At the r²SCAN-D4//ωB97X-D3(BJ) level, gaseous BaMe (name: methylbarium) (remark: not checked against measurements) shows a VIE of 4.62 eV, an adiabatic ionization potential of 4.59 eV, an electron affinity at the fixed neutral geometry of 0.62 eV, an electron affinity E(optimized neutral) − E(optimized anion) of 0.64 eV and a negative-ion vertical detachment energy of 0.64 eV. At the PBE0-D3(BJ)//ωB97X-D3(BJ) level, gaseous InMe(NMe2) (name: (dimethylamido)(methyl)indium) (remark: not checked against measurements) shows a VIE of 7.21 eV, an adiabatic ionization potential of 6.10 eV, an electron affinity at the fixed neutral geometry of 1.08 eV, an electron affinity E(optimized neutral) − E(optimized anion) of 1.53 eV and a negative-ion vertical detachment energy of 1.76 eV.